Computed values

When Ru2MoAl7Co (space group Cm) is calculated with r2SCAN, the volumetric mass density is 5.877 g/cc, the average nearest-neighbor distance is 2.521 Å, the lattice parameter a is 8.956 Å, the lattice constant b is 3.829 Å, the c-axis lattice parameter is 9.099 Å and the interaxial angle β in the conventional cell is 98.57 deg.
When LaAu4Zn3 (space group P4/mmm) is calculated with r2SCAN, the heat of formation is -0.43 eV/atom.
When NiRhPdGa (space group F-43m) (-2% biaxial strain in the (001) plane) is calculated with TM, the net magnetization is 0.24 μB per atom.
When TeAsI (space group P21/m) is calculated with HSE06+D3, the electron effective mass is 0.27 m₀.